First-principles data

When GeNi5(110) surface [Cmme, no. 67] (6.0 Å thick layer) is calculated with BEEF-vdW, the work function Φ is 5.1 eV.
We ran HSE06 hybrid DFT on Cl6Fr2Te [Fm-3m, no. 225] and found that its formation energy is -1.3 eV atom⁻¹.
When the neutral Sc_Cu defect in CuFe2Sc5 [Fmmm, no. 69] (32-atom simulation cell) is calculated with r2SCAN meta-GGA, the mean radial displacement of the defect's first coordination shell (positive outward) is 0.151 Å and the largest host-atom relaxation distance is 0.217 Å.
When CuPd2Zr(100) surface [I4/mmm, no. 139] (3.9 Å thick layer) is calculated with r²SCAN+rVV10, the calculated band gap Eg is 0.0 eV.
When CaO4W(100) surface [I4_1/amd, no. 141] (11.0 Å thick layer) is calculated with DFT-LDA, the calculated smallest direct gap is 4.410 eV.
We ran r2SCAN meta-GGA on a neutral S-on-Se antisite (site 1 of 2) in Mo3VS6Se2 [P3m1] (36-atom cell) and found that its N(E) within ~0.4 eV of EF is 0.124 states/eV per atom, its spin polarisation near the Fermi level is -40.72 %, its total spin magnetic moment of the cell is 2.832 Bohr magnetons and its maximum local spin moment is 0.947 Bohr magnetons.
We ran HISS on the (110) surface of Tl2ReCl2Br4 [C2/m] (17.2 Å film) (remark: not the ground state) and found that its maximum local spin moment is 2.187 Bohr magnetons.
We ran rMS-RPBEl on CuMg4Rh(100) surface [I422, no. 97] (9.5 Å thick layer) and found that its N(E) within ~0.2 eV of EF is 0.402 states/eV per atom.
When GeNi2 [P-62m, no. 189] is calculated with DFT (PBEsol), the N(E) within ~0.4 eV of EF is 0.509 states/eV per atom.
When CuInSn2(110) surface [P4/mmm, no. 123] (9.1 Å thick layer) is calculated with r²SCAN+SOC, the work function Φ is 4.1 eV.
We ran r²SCAN+D3(BJ) on the Te_S defect (site 4 of 4) in ordered In0.75Ga0.25S [Pm, no. 6] (1 in every 16 substituted) (remark: doubtful: it includes the strain energy of another functional's geometry) and found that its energy of substitution is 1.2 eV.
We ran r2SCAN meta-GGA on the Pd_Ge defect in chalcopyrite CdGeP2 [I-42d, no. 122] (doped with 6.25% palladium) and found that its total spin magnetic moment of the cell is 1.999 Bohr magnetons and its maximum local spin moment is 0.440 Bohr magnetons.